{"compound": "gas-phase dissociation Rh(Me-amd)(C2H4)⁺ → Rh(Me-amd)⁺ + C2H4", "system": "Me-amd: N,N'-dimethylacetamidinato", "method": "ωB97M-V//ωB97X-D3(BJ)", "remark": "not checked against measurements", "reaction energy for dissociation at 0 K [eV]": 1.68}
{"compound": "gas-phase dissociation CoH(CO)4⁻ (rearranged) → Co(CO)4 + H⁻", "method": "ωB97M-V//ωB97X-D3(BJ)", "remark": "not checked against measurements; the double hybrid and the other functionals disagree", "reaction energy for dissociation at 0 K [eV]": 2.09}
{"compound": "gas-phase elimination of an atomic bromine anion from BBr2(SH)⁻ to leave BBr(SH)", "method": "ωB97M-V//ωB97X-D3(BJ)", "remark": "not checked against measurements", "reaction energy for dissociation at 0 K [eV]": 1.44}
{"compound": "gas-phase elimination of an atomic chlorine anion from ScCl3(CO)⁻ to leave ScCl2(CO)", "method": "ωB97M-V//ωB97X-D3(BJ)", "remark": "not checked against measurements; unsure, as CCSD(T) disagrees", "reaction energy for dissociation at 0 K [eV]": 3.12}
{"compound": "gas-phase dissociation SnH3(NMe2)⁻ → SnH2(NMe2) + H⁻", "method": "ωB97M-V//ωB97X-D3(BJ)", "remark": "not checked against measurements; the ion is at best metastable", "reaction energy for dissociation at 0 K [eV]": 2.03}
{"compound": "gas-phase dissociation AlMe(SMe)⁺ → Al(SMe)⁺ + CH3", "method": "ωB97M-V//ωB97X-D3(BJ)", "remark": "not checked against measurements", "reaction energy for dissociation at 0 K [eV]": 3.48}
{"compound": "gas-phase dissociation Ir(PMe3)⁺ → Ir⁺ + PMe3", "method": "ωB97M-V//ωB97X-D3(BJ)", "remark": "not checked against measurements; a ground state's spin is unsure", "reaction energy for dissociation at 0 K [eV]": 4.87}
{"compound": "SiH2⁺ + SH dissociation channel of isolated SiH2(SH)⁺", "method": "ωB97M-V//ωB97X-D3(BJ)", "remark": "not checked against measurements", "reaction energy for dissociation at 0 K [eV]": 4.60}
{"compound": "the gas-phase dissociation GeH3(NCO)⁻ → GeH3⁻ + NCO", "method": "ωB97M-V//ωB97X-D3(BJ)", "remark": "not checked against measurements", "reaction energy for dissociation at 0 K [eV]": 2.50}
{"compound": "gas-phase dissociation Ir(acac)3⁺ → Ir(acac)2 + acac⁺ (rearranged)", "system": "acac: acetylacetonato", "method": "ωB97M-V//ωB97X-D3(BJ)", "remark": "not checked against measurements", "reaction energy for dissociation at 0 K [eV]": 4.83}
{"compound": "gas-phase dissociation NBr2⁻ (in loosely held pieces) → NBr⁻ (as loosely held pieces) + Br", "method": "ωB97M-V//ωB97X-D3(BJ)", "remark": "not checked against measurements", "reaction energy for dissociation at 0 K [eV]": 2.55}
{"compound": "splitting of the free NbO⁺ molecular ion into a singly charged niobium cation and a neutral oxygen atom", "method": "ωB97M-V//ωB97X-D3(BJ)", "remark": "not checked against measurements; unsure, as CCSD(T) disagrees; an atom's spin-orbit lowering may be too small", "reaction energy for dissociation at 0 K [eV]": 6.99}
{"compound": "gas-phase dissociation GaMe3(CO)⁺ → GaMe3 + CO⁺", "method": "ωB97M-V//ωB97X-D3(BJ)", "remark": "not checked against measurements", "reaction energy for dissociation at 0 K [eV]": 6.00}
{"compound": "the gas-phase dissociation SiHCl2I⁺ → SiHCl2 + I⁺", "method": "ωB97M-V//ωB97X-D3(BJ)", "remark": "not checked against measurements", "reaction energy for dissociation at 0 K [eV]": 3.76}
{"compound": "gas-phase dissociation n-C4F9⁺ → C2F5⁺ + C2F4", "system": "parent molecule: nonafluorobutyl radical", "method": "ωB97M-V//ωB97X-D3(BJ)", "remark": "not checked against measurements", "reaction energy for dissociation at 0 K [eV]": 1.86}
{"compound": "fragmentation of gaseous CCl2BrI⁺ to CCl2I⁺ and a neutral Br atom", "method": "ωB97M-V//ωB97X-D3(BJ)", "remark": "not checked against measurements; the ion is at best metastable", "reaction energy for dissociation at 0 K [eV]": 0.37}